Computed values

orthorhombic HgMg3STe3 (Pmm2), +1% uniaxial strain along [100] by DFT (PBEsol) => lattice parameter along the a axis 4.497 Å, b-axis lattice constant 8.961 Å, length of lattice vector c 6.139 Å, calculated density 4.621 g/cm3, mean nearest-neighbour distance 2.630 Å, shortest S nearest-neighbour distance 2.445 Å
monoclinic ordered W0.8Mo0.2N (Cm) by DFT (r2SCAN) => lattice parameter along the a axis 12.57 Å, b-axis lattice constant 2.859 Å, length of lattice vector c 5.745 Å, calculated density 14.62 g/cm3, mean nearest-neighbour distance 2.168 Å, conventional-cell β 97.17 °
Bi4S3Te3 (R3m), -1% uniaxial strain along [1-100] by PBE+D3(BJ) => lattice parameter along the a axis 4.159 Å, length of lattice vector c 57.88 Å, calculated density 7.508 g/cm3, mean nearest-neighbour distance 2.946 Å, shortest Te nearest-neighbour distance 3.013 Å, largest Te–ligand distance in the first coordination shell 3.031 Å
rhombohedral lithium bismuthate (LiBiO3) (R-3c), -2% biaxial strain in the (0001) plane by DFT (PBE) => lattice parameter along the a axis 5.343 Å, length of lattice vector c 14.72 Å, calculated density 7.226 g/cm3, mean nearest-neighbour distance 1.926 Å, shortest Bi nearest-neighbour distance 2.125 Å, largest Bi–ligand distance in the first coordination shell 2.125 Å
tetragonal CoCuTi2 (P4/mmm) by DFT (PBEsol) => lattice parameter along the a axis 2.931 Å, length of lattice vector c 6.194 Å, calculated density 6.808 g/cm3, mean nearest-neighbour distance 2.565 Å
rhombohedral Cl6ScY (R3) by PBE+D3(BJ) => lattice parameter along the a axis 6.574 Å, length of lattice vector c 17.61 Å, calculated density 2.619 g/cm3, mean nearest-neighbour distance 2.511 Å
monoclinic AlGa2InP4 (Cm), -2% biaxial strain in the (010) plane by DFT (PBE) => lattice parameter along the a axis 12.90 Å, b-axis lattice constant 4.016 Å, length of lattice vector c 6.752 Å, calculated density 3.905 g/cm3, mean nearest-neighbour distance 2.369 Å, shortest P nearest-neighbour distance 2.330 Å
orthorhombic O6Pb2ScTa (Amm2), +0.5% uniaxial strain along [001] by DFT (PBEsol) => lattice parameter along the a axis 8.076 Å, b-axis lattice constant 5.757 Å, length of lattice vector c 5.868 Å, calculated density 8.963 g/cm3, mean nearest-neighbour distance 2.040 Å, shortest Ta nearest-neighbour distance 1.890 Å
Ni2SiO4 (Fd-3m), spins ferromagnetic by DFT (PBE) => lattice parameter along the a axis 8.124 Å, calculated density 5.191 g/cm3, mean nearest-neighbour distance 1.790 Å; vs experiment: Ni2SiO4 (spinel, Fd-3m): density 5.35 g/cm³; Ni2SiO4 (γ (spinel), Fd-3m): a = 8.043 Å (296 K, X-ray diffraction)
Hf3Ti2N5 (R-3m) by DFT (PBE) => lattice parameter along the a axis 3.148 Å, length of lattice vector c 38.09 Å, calculated density 10.68 g/cm3, mean nearest-neighbour distance 2.204 Å, shortest Ti nearest-neighbour distance 2.179 Å, largest Ti–ligand distance in the first coordination shell 2.198 Å
orthorhombic CdO3Zn2 (Imm2), +3% biaxial strain in the (001) plane by DFT (PBEsol) => lattice parameter along the a axis 3.411 Å, b-axis lattice constant 10.35 Å, length of lattice vector c 4.500 Å, calculated density 6.088 g/cm3, mean nearest-neighbour distance 2.014 Å, shortest Zn nearest-neighbour distance 1.976 Å
orthorhombic CrTe4V (Imma), at 2 GPa by DFT (PBE) => lattice parameter along the a axis 7.282 Å, b-axis lattice constant 7.804 Å, length of lattice vector c 10.76 Å, calculated density 6.663 g/cm3, mean nearest-neighbour distance 2.693 Å, average Te-site bond length (3 nearest neighbors) 2.695 Å